Relaxed structures from a DFT study of interstitial O near the interface of amorphous ZrO2 on amorphous Al2O3

They can include metastable forms and reference structures, such as a clean host or a free molecule. Learned potentials proposed many of the starting structures, and made any amorphous part.

A periodic cell (Al52O159Zr40, charge -2), relaxed in r2SCAN:
251
Lattice="11 0 0 0 11 0 0 0 23.5601" pbc="T T T"
Al 3.322 7.072 0.066
O 0.729 4.459 0.154
Zr 0.014 6.551 0.157
Zr 1.216 9.441 0.328
Zr 4.569 2.055 0.359
O 9.613 3.046 0.528
O 3.729 5.313 0.524
O 2.385 0.163 0.553
Zr 8.125 1.756 0.822
O 8.06 6.972 1.031
O 10.309 8.404 1.006
Zr 8.013 8.98 0.951
Zr 4.853 9.75 0.962
O 8.915 10.916 0.957
O 1.784 7.497 1.258
O 4.457 7.577 1.438
O 7.292 4.714 1.503
O 0.92 1.885 1.672
Zr 5.244 5.559 1.935
O 4.465 0.952 1.991
O 4.878 3.528 2.001
O 10.274 5.77 2.043
O 6.515 10.047 1.991
Zr 0.099 3.74 2.149
O 0.92 9.801 2.416
O 3.477 9.717 2.583
Zr 2.242 0.486 2.712
O 7.13 1.576 2.669
Zr 8.366 5.409 3.042
Zr 10.559 8.261 3.01
O 1.667 4.286 3.125
O 8.578 9.042 3.104
Zr 2.955 7.873 3.176
O 3.902 6.053 3.412
O 6.657 6.603 3.384
Zr 5.268 2.273 3.55
O 9.537 3.669 3.532
Zr 7.427 10.731 3.746
O 1.119 7.138 3.914
O 3.41 1.49 4.121
O 9.171 0.788 4.188
O 6.988 3.952 4.178
O 9.375 6.962 4.33
O 1.1 0.696 4.478
O 5.998 9.435 4.491
O 4.5 3.774 4.734
Zr 2.787 4.833 4.667
Zr 8.391 2.583 4.943
Zr 7.443 7.84 4.868
O 10.856 9.059 4.957
O 3.383 8.326 5.136
O 6.569 1.363 5.151
Zr 10.458 10.922 5.521
O 8.355 9.745 5.614
O 1.828 3.302 5.681
Zr 0.1 7.128 5.776
O 7.469 6.026 5.853
Zr 2.428 1.347 5.984
Zr 5.911 4.656 6.011
O 1.676 5.834 6.096
Zr 4.755 9.344 6.169
O 4.233 0.329 6.287
O 10.078 2.034 6.299
O 10.204 5.385 6.442
O 4.193 5.809 6.467
O 7.749 3.503 6.67
O 6.477 8.262 6.671
O 1.365 10.852 6.827
O 4.894 3.148 7.218
Zr 0.684 4.088 7.202
O 1.038 8.001 7.389
Zr 5.788 1.311 7.505
O 9.952 10.433 7.539
Zr 8.45 5.34 7.603
Zr 7.856 9.545 7.62
O 7.804 0.768 7.695
Zr 2.884 6.82 7.665
O 8.961 7.565 7.864
O 1.512 2.328 7.966
O 3.717 8.67 7.984
O 5.84 10.269 8.003
O 6.41 5.186 8.066
Zr 9.547 1.604 8.265
O 9.968 3.76 8.438
Zr 0.722 9.801 8.427
O 1.55 5.391 8.515
O 3.899 0.931 8.829
Zr 5.064 4.098 9.068
O 6.116 2.304 9.326
O 4.076 5.998 9.431
O 10.968 0.699 9.543
Zr 4.276 10.02 9.548
O 8.577 5.615 9.628
O 8.438 9.516 9.636
Zr 2.213 1.726 9.783
O 3.169 3.606 9.818
O 2.151 10.374 9.844
Zr 9.39 7.522 9.958
O 0.05 8.689 10.047
O 8.932 2.187 10.13
O 5.793 8.485 10.169
O 2.272 7.39 10.27
Zr 2.1 5.331 10.489
Zr 9.593 4.084 10.625
O 0.768 3.745 10.653
O 5.708 10.934 10.759
O 5.581 4.009 11.127
O 10.622 6.1 11.101
Zr 4.472 7.247 11.059
Zr 7.227 9.677 11.229
Zr 5.648 1.864 11.306
Zr 10.1 0.873 11.481
O 3.698 1.578 11.473
O 3.655 9.078 11.472
O 8.38 7.886 11.631
Zr 1.528 8.96 11.561
O 1.249 1.451 11.757
O 8.066 0.482 11.968
O 8.226 4.461 12.158
O 3.231 5.92 12.214
O 6.144 6.58 12.215
O 10.146 2.748 12.291
Al 6.513 4.853 12.295
O 10.869 10.109 12.292
Al 0.85 3.186 12.367
Al 2.705 1.244 12.923
Al 10.758 6.302 12.868
O 1.118 7.474 13.027
O 6.34 2.113 13.169
O 0.656 4.802 13.215
Al 7.513 7.374 13.154
O 6.95 9.131 13.208
O 2.051 10.475 13.358
O 2.187 2.92 13.536
Al 8.007 1.379 13.602
O 9.096 6.344 13.689
Al 2.732 6.611 13.81
O 4.149 0.671 13.927
O 9.749 0.762 13.858
Al 0.253 10.688 14.047
Al 8.406 4.595 14.146
O 6.638 4.74 14.055
O 3.489 8.214 14.168
Al 3.48 10.016 14.418
O 8.61 2.864 14.491
Al 5.513 1.444 14.745
O 4.367 5.954 14.687
O 7.035 0.443 14.811
Al 1.495 4.089 14.837
O 6.747 7.373 14.948
Al 6.839 9.685 14.882
O 0.807 1.209 15.058
Al 10.179 2.139 15.093
Al 4.866 7.609 15.221
Al 5.426 4.742 15.31
O 1.935 5.829 15.251
O 5.135 9.517 15.417
O 10.773 9.668 15.405
O 5.161 3.016 15.537
O 10.793 3.857 15.488
O 8.208 9.186 15.875
O 8.398 5.264 15.982
O 2.892 10.673 15.958
Al 8.176 7.337 16.136
Al 2.148 1.298 16.205
O 2.334 3.165 16.155
O 9.959 7.115 16.394
O 9.582 1.244 16.51
Al 10.206 5.22 16.605
Al 9.269 10.447 16.579
Al 0.024 8.497 16.7
O 5.16 0.88 16.759
O 4.329 7.466 16.905
Al 2.21 6.262 16.994
O 5.858 4.973 17.083
Al 4.33 10.321 17.076
Al 5.447 2.519 17.248
O 1.607 7.951 17.328
O 7.19 2.877 17.516
Al 7.633 4.7 17.536
O 0.672 5.544 17.53
O 7.354 7.226 17.733
Al 8.443 1.676 17.757
O 10.307 9.726 17.841
O 2.498 1.524 17.902
Al 2.512 3.369 17.938
O 7.974 10.993 17.855
O 3.178 5.179 18.031
O 9.526 4.404 18.094
Al 5.623 7.733 18.055
O 5.607 9.501 18.133
O 3.039 10.098 18.409
O 4.398 3.167 18.563
Al 4.884 5.034 18.633
Al 2.129 8.701 18.855
O 1.11 3.556 19.042
Al 6.969 10.175 19.043
Al 0.114 5.073 19.205
O 9.063 2.116 19.308
O 7.588 5.156 19.282
Al 2.586 0.533 19.446
O 5.29 6.631 19.373
Al 8.009 7.006 19.55
Al 10.619 10.402 19.478
O 0.776 0.69 19.676
O 9.751 6.789 19.684
Al 8.78 3.875 19.796
O 7.727 8.819 19.825
O 0.66 9.013 19.82
O 1.13 6.234 20.143
O 3.004 7.926 20.145
O 6.646 0.555 20.178
O 2.664 2.071 20.398
Al 0.891 2.373 20.351
O 5.303 4.449 20.455
Al 3.933 3.225 20.563
Al 0.022 7.556 20.591
O 9.428 10.887 20.647
Al 8.226 1.323 20.706
O 10.3 4.147 20.697
O 3.531 10.72 20.825
Al 2.678 6.311 21.011
O 7.796 3.112 21.079
O 5.563 9.442 21.11
Al 5.698 6.085 21.188
Al 5.195 0.283 21.313
O 2.934 4.516 21.313
O 7.234 6.957 21.257
Al 3.882 8.935 21.324
O 5.004 2.213 21.566
Al 7.093 8.691 21.647
Al 6.325 3.461 21.892
O 4.285 6.909 21.92
O 0.423 2.385 22.094
O 0.153 8.019 22.284
O 8.338 1.084 22.447
O 8.566 9.215 22.502
Al 9.467 10.721 22.507
Al 10.349 3.8 22.555
O 6.366 5.098 22.638
O 1.938 6.294 22.667
O 9.453 5.39 22.86
O 3.157 8.868 23.017
O 0.171 10.938 22.982
O 5.129 0.212 23.108
Al 2.461 4.495 23.084
O 2.739 2.724 23.382
O 6.293 8.713 23.395
Al 1.263 1.468 23.462
O 6.479 2.638 23.521
Al 7.82 5.604 23.539

A periodic cell (Al52O159Zr40, charge -2), relaxed in r2SCAN:
251
Lattice="11 0 0 0 11 0 0 0 23.5601" pbc="T T T"
O 0.726 4.5 0.117
Al 7.764 5.505 0.057
Zr 0.005 6.551 0.178
Zr 1.196 9.471 0.306
Zr 4.577 2.172 0.402
O 2.344 0.162 0.457
O 9.649 3.013 0.53
O 3.868 5.312 0.464
Zr 8.107 1.752 0.852
O 7.166 6.902 0.909
Zr 7.783 8.867 0.942
Zr 4.68 9.865 0.9
O 9.851 8.124 0.992
O 1.363 7.61 1.43
O 4.353 7.626 1.43
O 8.544 10.882 1.369
O 0.906 1.896 1.637
O 7.485 4.615 1.619
Zr 5.418 5.678 1.915
O 4.366 0.982 1.957
O 4.984 3.575 2.033
O 6.272 9.873 2.028
O 10.18 5.69 2.07
Zr 0.037 3.738 2.162
O 0.612 9.933 2.253
O 3.213 9.719 2.474
Zr 2.13 0.52 2.695
O 7.013 1.574 2.652
Zr 10.58 8.181 2.895
O 1.673 4.278 3.043
O 8.458 8.893 3.1
Zr 2.957 7.839 3.181
Zr 8.373 5.266 3.317
O 3.935 6.05 3.363
O 6.646 6.519 3.48
Zr 7.478 10.697 3.529
Zr 5.238 2.277 3.58
O 9.583 3.564 3.648
O 1.17 7.061 3.919
O 3.348 1.509 4.09
O 9.144 0.728 4.213
O 7.021 3.879 4.265
O 9.432 6.93 4.328
O 1.057 0.674 4.456
O 6.075 9.496 4.523
Zr 2.774 4.834 4.589
O 4.493 3.797 4.747
Zr 7.492 7.866 4.879
O 10.922 9.022 4.851
Zr 8.38 2.474 5.06
O 3.43 8.377 5.066
O 6.535 1.39 5.197
Zr 10.445 10.829 5.521
O 1.803 3.307 5.627
Zr 0.141 7.121 5.741
O 8.471 9.637 5.652
O 7.579 5.968 5.808
Zr 2.396 1.345 5.958
Zr 5.912 4.698 6.022
O 1.729 5.825 6.088
Zr 4.798 9.374 6.139
O 4.218 0.353 6.273
O 10.107 1.977 6.31
O 10.251 5.386 6.45
O 4.247 5.877 6.454
O 6.494 8.237 6.665
O 7.792 3.466 6.758
O 1.362 10.823 6.795
O 4.927 3.184 7.217
Zr 0.733 4.094 7.193
O 1.064 8.001 7.367
Zr 5.811 1.327 7.46
O 7.832 0.75 7.649
Zr 8.496 5.306 7.607
Zr 7.88 9.519 7.625
O 9.977 10.404 7.563
Zr 2.918 6.828 7.661
O 1.585 2.323 7.93
O 8.963 7.548 7.897
O 6.435 5.227 8.045
O 3.731 8.689 7.954
O 5.857 10.28 7.966
Zr 9.563 1.591 8.262
O 10.027 3.748 8.438
Zr 0.759 9.79 8.421
O 1.586 5.401 8.51
O 3.936 0.937 8.829
Zr 5.112 4.114 9.065
O 6.154 2.312 9.304
O 4.109 6.008 9.428
O 0.005 0.716 9.532
Zr 4.304 10.023 9.523
O 8.6 5.593 9.635
O 8.465 9.524 9.641
Zr 2.255 1.732 9.769
O 3.211 3.614 9.803
O 2.182 10.378 9.836
Zr 9.412 7.514 9.96
O 0.076 8.686 10.043
O 8.951 2.189 10.126
O 5.817 8.489 10.152
O 2.305 7.4 10.262
Zr 2.141 5.333 10.478
Zr 9.627 4.082 10.623
O 0.808 3.756 10.653
O 5.736 10.935 10.742
O 5.62 4.013 11.118
O 10.642 6.101 11.102
Zr 4.497 7.261 11.056
Zr 7.252 9.682 11.224
Zr 5.686 1.865 11.279
Zr 10.128 0.878 11.466
O 3.734 1.591 11.465
O 3.683 9.089 11.468
O 8.397 7.887 11.631
Zr 1.556 8.966 11.553
O 1.281 1.458 11.746
O 8.089 0.488 11.96
O 8.26 4.466 12.163
O 3.249 5.927 12.21
O 6.165 6.586 12.212
O 10.177 2.747 12.284
Al 6.546 4.86 12.287
O 10.892 10.119 12.28
Al 0.879 3.189 12.361
Al 2.734 1.256 12.909
Al 10.775 6.306 12.867
O 1.135 7.478 13.021
O 6.364 2.119 13.153
O 0.664 4.802 13.223
Al 7.53 7.381 13.151
O 6.969 9.138 13.206
O 2.07 10.489 13.352
O 2.21 2.929 13.534
Al 8.029 1.388 13.591
O 9.112 6.355 13.694
Al 2.743 6.62 13.803
O 4.166 0.684 13.925
O 9.761 0.769 13.858
O 6.659 4.753 14.048
Al 0.269 10.703 14.032
Al 8.426 4.605 14.145
O 3.498 8.224 14.161
Al 3.495 10.028 14.411
O 8.628 2.874 14.487
Al 5.535 1.463 14.724
O 4.376 5.962 14.682
O 7.052 0.457 14.808
Al 1.503 4.101 14.832
O 6.756 7.378 14.946
Al 6.848 9.699 14.874
O 0.816 1.224 15.051
Al 10.191 2.15 15.095
O 1.937 5.845 15.25
Al 4.876 7.619 15.21
Al 5.444 4.756 15.298
O 5.144 9.533 15.401
O 10.78 9.676 15.376
O 5.19 3.028 15.525
O 10.805 3.87 15.505
O 8.209 9.197 15.876
O 8.406 5.272 15.99
O 2.902 10.686 15.954
O 2.349 3.185 16.147
Al 8.187 7.343 16.127
Al 2.161 1.316 16.188
O 9.969 7.128 16.378
O 9.589 1.263 16.517
Al 10.21 5.233 16.613
Al 9.259 10.468 16.567
Al 0.033 8.511 16.664
O 5.165 0.899 16.766
O 4.341 7.484 16.892
Al 2.202 6.284 16.986
O 5.863 4.985 17.076
Al 4.343 10.338 17.064
Al 5.458 2.54 17.241
O 1.615 7.98 17.313
O 7.199 2.902 17.55
Al 7.634 4.737 17.56
O 0.662 5.593 17.553
O 7.377 7.218 17.731
Al 8.457 1.699 17.775
O 10.319 9.738 17.805
O 7.979 0.018 17.862
O 2.457 1.54 17.891
Al 2.498 3.385 17.932
O 3.156 5.206 18.031
Al 5.642 7.747 18.035
O 9.524 4.436 18.114
O 5.625 9.515 18.1
O 3.056 10.123 18.417
O 4.37 3.182 18.522
Al 4.861 5.052 18.602
Al 2.135 8.725 18.838
O 1.087 3.595 19.039
Al 6.95 10.211 19.048
Al 0.102 5.123 19.227
O 9.102 2.123 19.328
O 7.598 5.175 19.323
O 5.294 6.64 19.337
Al 2.572 0.571 19.432
Al 10.636 10.418 19.414
Al 8.021 7.043 19.557
O 0.765 0.713 19.675
O 9.763 6.833 19.696
Al 8.79 3.884 19.809
O 7.723 8.856 19.811
O 0.665 9.039 19.812
O 2.992 7.953 20.146
O 6.663 0.605 20.195
O 1.115 6.257 20.215
Al 0.874 2.403 20.337
O 2.648 2.12 20.371
O 5.292 4.453 20.391
Al 3.909 3.275 20.558
Al 0.023 7.601 20.618
O 9.416 10.85 20.571
Al 8.252 1.327 20.735
O 10.286 4.202 20.728
O 3.482 10.785 20.839
Al 2.684 6.344 21.027
O 5.524 9.52 20.978
O 7.838 3.083 21.104
Al 5.755 6.053 21.125
O 7.215 7.008 21.231
Al 5.167 0.356 21.304
O 2.923 4.561 21.333
Al 3.859 9.02 21.275
O 4.985 2.259 21.541
Al 7.009 8.736 21.608
O 4.356 6.905 21.843
Al 6.34 3.425 21.859
O 0.402 2.389 22.074
O 0.146 8.082 22.318
Al 9.483 10.612 22.336
O 8.419 1.002 22.497
O 8.469 9.223 22.538
Al 10.334 3.822 22.572
O 6.401 5.034 22.572
O 2.027 6.389 22.755
O 9.393 5.422 22.932
O 3.164 8.852 22.985
O 0.058 10.928 23.029
O 5.077 0.323 23.09
Al 2.49 4.545 23.118
O 6.116 8.89 23.268
Al 1.245 1.504 23.439
O 2.729 2.767 23.392
O 6.516 2.625 23.491
Al 3.576 7.053 23.477

A periodic cell (Al52O159Zr40), relaxed in r2SCAN:
251
Lattice="11 0 0 0 11 0 0 0 23.5601" pbc="T T T"
Al 7.751 5.63 0.033
O 0.7 4.495 0.149
Al 3.277 7.114 0.076
Zr 0.015 6.554 0.164
Zr 4.6 2.234 0.443
Zr 1.118 9.456 0.397
O 9.609 3.074 0.519
O 3.728 5.383 0.529
O 2.315 0.145 0.576
O 7.24 7.162 0.696
Zr 8.118 1.786 0.846
Zr 8.036 8.952 1.042
Zr 4.583 9.924 1.009
O 10.126 8.305 1.053
O 1.685 7.528 1.261
O 4.386 7.72 1.415
O 8.642 10.947 1.4
O 7.431 4.854 1.629
O 0.862 1.924 1.677
Zr 5.342 5.753 1.891
O 6.352 9.854 1.862
O 4.381 1.036 1.99
O 4.979 3.639 2.011
O 10.203 5.854 2.113
Zr 0.015 3.785 2.164
O 0.796 9.782 2.415
O 6.989 1.598 2.624
O 3.364 9.824 2.66
Zr 2.126 0.556 2.756
O 1.622 4.315 3.075
Zr 10.619 8.039 3.063
O 8.508 8.921 3.11
Zr 2.959 7.912 3.234
Zr 8.292 5.31 3.404
O 3.923 6.117 3.368
O 6.626 6.641 3.41
Zr 7.444 10.755 3.53
Zr 5.21 2.357 3.599
O 9.51 3.589 3.59
O 1.232 7.05 3.921
O 3.333 1.562 4.115
O 9.124 0.741 4.191
O 6.949 3.887 4.241
O 9.381 6.94 4.404
O 1.02 0.72 4.47
O 6.043 9.521 4.478
Zr 2.67 4.98 4.617
O 4.415 3.891 4.699
Zr 7.453 7.913 4.878
Zr 8.377 2.487 5.034
O 10.887 8.952 4.978
O 3.423 8.381 5.148
O 6.523 1.383 5.154
Zr 10.435 10.831 5.519
O 1.821 3.381 5.646
O 8.437 9.705 5.61
O 7.529 5.953 5.721
Zr 2.365 1.397 5.976
Zr 5.826 4.742 5.99
Zr 10.907 7.136 6.063
O 1.602 5.905 6.17
Zr 4.774 9.424 6.153
O 4.175 0.399 6.29
O 10.065 1.965 6.291
O 10.191 5.164 6.296
O 4.16 5.902 6.449
O 7.724 3.435 6.733
O 6.52 8.287 6.675
O 1.325 10.855 6.788
O 4.869 3.24 7.189
Zr 0.738 4.113 7.214
Zr 5.776 1.405 7.437
Zr 8.493 5.238 7.546
O 1.103 8.08 7.455
O 9.37 7.333 7.645
Zr 7.83 9.684 7.571
O 9.941 10.443 7.568
O 7.803 0.799 7.655
Zr 2.877 6.895 7.687
O 1.579 2.32 7.921
O 5.841 10.347 7.935
O 6.424 5.288 7.982
O 3.764 8.734 7.977
Zr 9.564 1.616 8.26
O 10.013 3.741 8.44
Zr 0.757 9.865 8.455
O 1.535 5.448 8.552
O 3.995 1.005 8.879
Zr 5.095 4.212 9.031
O 6.186 2.416 9.229
O 4.096 6.061 9.428
O 0.008 0.736 9.526
O 8.408 9.3 9.5
Zr 4.322 10.052 9.542
O 8.598 5.596 9.577
Zr 2.26 1.776 9.782
O 3.213 3.649 9.783
O 2.203 10.43 9.831
Zr 9.475 7.457 9.912
O 8.938 2.179 10.132
O 0.069 8.719 10.056
O 5.801 8.505 10.164
O 2.297 7.418 10.294
Zr 2.122 5.344 10.5
O 0.818 3.723 10.647
Zr 9.61 4.065 10.625
O 5.836 10.963 10.693
Zr 5.644 1.901 11.125
O 5.603 4.062 11.072
O 10.662 6.08 11.096
Zr 4.492 7.279 11.082
Zr 7.295 9.628 11.193
Zr 10.187 0.858 11.467
O 3.721 1.611 11.455
O 3.691 9.128 11.466
O 8.466 7.861 11.606
Zr 1.573 8.964 11.576
O 1.296 1.446 11.758
O 8.212 0.361 11.944
O 8.253 4.474 12.152
O 3.262 5.925 12.211
O 6.184 6.58 12.213
O 10.178 2.736 12.281
Al 6.531 4.847 12.283
O 10.946 10.115 12.303
Al 0.887 3.178 12.37
Al 2.748 1.232 12.91
Al 10.786 6.295 12.871
O 6.475 2.135 12.958
O 1.148 7.471 13.029
Al 7.565 7.364 13.129
O 0.692 4.794 13.209
O 6.973 9.116 13.175
O 2.114 10.486 13.401
Al 8.113 1.359 13.527
O 2.225 2.905 13.548
O 9.121 6.33 13.693
O 4.253 0.655 13.83
Al 2.761 6.608 13.81
O 9.812 0.754 13.869
O 6.627 4.652 14.048
Al 8.413 4.573 14.139
O 3.562 8.208 14.147
Al 0.318 10.689 14.059
Al 5.621 1.55 14.422
Al 3.579 10.028 14.428
O 8.644 2.842 14.468
O 7.03 0.485 14.732
O 4.385 5.894 14.676
Al 1.524 4.093 14.835
Al 6.856 9.714 14.842
O 6.778 7.333 14.915
O 0.845 1.208 15.087
Al 10.215 2.132 15.1
O 1.949 5.836 15.247
Al 4.915 7.559 15.196
Al 5.407 4.646 15.305
O 10.805 9.648 15.388
O 10.827 3.842 15.489
O 5.189 9.513 15.453
O 5.207 2.855 15.554
O 8.222 9.192 15.833
O 3.043 10.79 15.948
O 8.419 5.221 15.973
Al 8.191 7.325 16.099
Al 2.188 1.342 16.214
O 2.387 3.203 16.165
O 9.966 7.086 16.389
O 9.614 1.23 16.511
Al 9.312 10.431 16.541
Al 10.229 5.193 16.608
Al 0.039 8.462 16.668
O 4.32 7.401 16.863
Al 2.241 6.25 16.987
O 5.845 4.907 17.063
Al 4.344 10.309 17.163
Al 5.474 2.44 17.32
O 1.606 7.919 17.313
O 5.244 0.773 17.397
O 7.222 2.849 17.518
Al 7.633 4.645 17.497
O 0.705 5.495 17.538
O 7.345 7.207 17.69
Al 8.475 1.654 17.756
O 10.337 9.701 17.808
O 8.008 10.969 17.834
O 2.46 1.557 17.923
Al 2.509 3.401 17.955
Al 5.603 7.663 18.015
O 9.562 4.371 18.109
O 3.181 5.194 18.075
O 5.537 9.387 18.235
O 2.955 10.071 18.375
O 4.387 3.186 18.6
Al 4.898 5.011 18.638
Al 2.092 8.663 18.843
Al 6.913 10.217 18.95
O 1.147 3.542 19.139
Al 0.116 5.035 19.214
O 7.578 5.112 19.232
O 9.066 2.075 19.33
Al 2.642 0.511 19.408
O 5.308 6.612 19.37
Al 10.66 10.384 19.414
Al 7.974 6.95 19.463
O 0.827 0.638 19.727
O 9.704 6.847 19.66
Al 8.773 3.847 19.785
O 7.642 8.834 19.783
O 0.649 8.988 19.831
O 2.993 7.905 20.123
O 1.088 6.228 20.158
O 6.642 0.441 20.287
Al 0.974 2.306 20.395
O 2.732 1.985 20.462
O 5.313 4.461 20.474
Al 3.935 3.237 20.553
Al 10.981 7.546 20.597
O 9.42 10.82 20.559
Al 8.215 1.297 20.734
O 10.227 4.226 20.736
O 3.725 10.626 20.726
Al 2.65 6.292 20.993
O 7.789 3.065 21.076
Al 5.681 6.092 21.206
O 7.256 6.908 21.194
O 2.929 4.513 21.328
Al 5.179 0.429 21.405
Al 3.819 8.875 21.356
Al 7.293 8.619 21.516
O 5.017 2.265 21.586
O 5.601 9.383 21.588
Al 6.337 3.491 21.878
O 4.26 6.956 21.902
O 0.421 2.403 22.096
O 0.068 8.044 22.299
Al 9.535 10.66 22.313
O 8.428 1.008 22.496
Al 10.32 3.84 22.555
O 8.526 9.255 22.581
O 6.333 5.091 22.659
O 1.924 6.328 22.654
O 9.393 5.469 22.948
O 5.949 8.803 22.947
O 3.07 8.91 23.018
Al 2.457 4.532 23.11
O 0.074 10.962 23.06
O 5.062 0.336 23.17
O 2.73 2.761 23.43
Al 1.244 1.514 23.497
O 6.54 2.677 23.506
